transition-state theory on RPBE//r²SCAN+rVV10 predicts that the reaction SiH4(g) → SiH3* + H* (dissociative adsorption) at two top atoms that surface each other across a trough (bare Si and bare Si) on Si(110) surface with all other surface sites capped by H (1.25 nm² cell) (remark: r2SCAN+rVV10 missed its lab check on barriers; a barrierless path may exist) has a log10 of the reaction rate per free site in s⁻¹ from the gas at 1 Torr and 400 °C of 0.7, a log10 of the reaction rate per free site in s⁻¹ from the gas at 1 Torr and 600 °C of 1.5, a log10 of the reaction rate per free site in s⁻¹ from the gas at 1 Torr and 800 °C of 2.0 and a log10 of the reaction rate per free site in s⁻¹ from the gas at 1 Torr and 1000 °C of 2.4.
transition-state theory on rev-vdW-DF2//r²SCAN+rVV10 gives the etch step (*O)2SiF2 + HBr(g) → (*O)SiBrF2 + *OH (HBr breaking the Si-O back bond; once the site has reacted with 1 HF) on a-SiO2 surface with OH coverage of 4.1 nm⁻² (at the Si that starts bonded to F at 1.57, F at 1.58, O at 1.60 and O at 1.61 Å, whose 1.61 Å bond breaks, 1.45 nm² cell) (remark: r2SCAN+rVV10 missed its lab check on barriers; one patch of a glass that a learned potential made; one site of one small amorphous model; the surface is metastable, as it has a lower form) a log10 of the reaction rate per free site in s⁻¹ from the gas phase at 1 Torr and 25 °C of -13.1, a log10 of the reaction rate per free site in s⁻¹ from the gas phase at 1 Torr and 250 °C of -6.6, a log10 of the reaction rate per free site in s⁻¹ from the gas phase at 1 Torr and 600 °C of -3.1, a log₁₀[k(25 °C)/s⁻¹] for reaction from the adsorbed complex of -9.3, a log₁₀[k(250 °C)/s⁻¹] for reaction from the adsorbed complex of -0.3 and a log₁₀[k(600 °C)/s⁻¹] for reaction from the adsorbed complex of 4.5.